DFT-r2SCAN run on ErLiS₂ [#166], face: (0 0 1), rich: S finished: surface energy γ of the energetically favored (001) termination at the sulfur-rich limit = 0.39 J/m2